DFT results

TaP2O7 (Pa-3); r2SCAN meta-GGA; net spin moment 0.10 Bohr magnetons per atom
La2NiPd4Sb3 (P-4m2); r2SCAN meta-GGA; net spin moment 0.00 Bohr magnetons per atom